Simulation summary

| Crystal | Space group | Theory | Average distance from the Se site to the atoms in its nearest-neighbour shell [Å] |
|---|---|---|---|
| TaNbSe5 | #6 | GGA-PBE | 2.676 |